DFT results

formula; space group; theory; calculated absorption edge offset above E_g [eV]; E_onset (direct absorption, α = 10/μm) [eV]; optical absorption coefficient for vertical transitions at a wavelength of 589 nm [per μm]; ideal PCE at 0.5 μm absorber thickness (direct transitions only) [%]
strontium nickel scandium oxide (Sr3NiScO6); C2/c, no. 15; r2SCAN+U shifted to the HSE06 gap; 0.14; 3.41; 0.00; 9.3
Rb2 Se1 Te3 Y2; P3m1, no. 156; r2SCAN shifted to the HSE06 gap with spin–orbit coupling; 1.00; 2.78; 0.00; 5.8
Br6 Li1 Sb1; C2/m, no. 12; r2SCAN+rVV10 shifted to the HSE06 gap; 0.42; 2.49; 3.4; 19.3
F1 Ir1 Se2; P3m1, no. 156; r2SCAN shifted to the HSE06 gap with spin–orbit coupling; 0.55; 2.37; 0.00; 12.6
Ca11AlP9; Iba2; r2SCAN shifted to the HSE06 gap; 0.24; 2.62; 0.00; 12.3
Fe1 Mg1 O14 P4 V1; P1, no. 1; r2SCAN+U shifted to the HSE06 gap; 0.05; 4.68; 0.00; 9.4
rubidium uranium sulfide (Rb6US6); R-3, no. 148; r2SCAN+rVV10 shifted to the HSE06 gap; 0.37; 2.82; 0.00; 6.9
BaZrSeS2; P4/mmm; r2SCAN+rVV10 shifted to the HSE06 gap; 0.43; 1.89; 18; 21.2